DFT results

Task: estimate the r2SCAN meta-GGA result for zeta phase FeZn$_{13}$ (under biaxial strain of +0.8% in the (001) plane).
Answer: density of states within about 0.4 eV of the Fermi energy 0.264 states/eV per atom

Task: estimate the GGA-PBE result for the zirconium niobium nitride Zr$_3$NbN$_4$ (P4/mmm, tetragonal).
Answer: density of states within about 0.4 eV of the Fermi energy 0.393 states/eV per atom

Task: estimate the DFT-LDA result for Ti$_3$Mo$_3$C$_2$N$_4$ (P3m1, trigonal) (in the unit cell of Hf$_3$Mo$_3$C$_2$N$_4$).
Answer: density of states within about 0.4 eV of the Fermi energy 0.491 states/eV per atom

Q: What does PW91 give for ordered Fe$_2$Sb$_{0.5}$P$_{0.5}$ (P4mm, tetragonal) (in the unit cell of Fe$_4$AsP)?
A: The density of states within about 0.4 eV of the Fermi energy is 0.962 states/eV per atom and the largest single-site spin moment (m$_{max}$) is 2.061 Bohr magnetons.